Within rev-vdW-DF2, GaInSSe [R3m] (biaxial ε∥ = -3%, (0001) plane) is found to have a V/N of 24 Å³ per atom.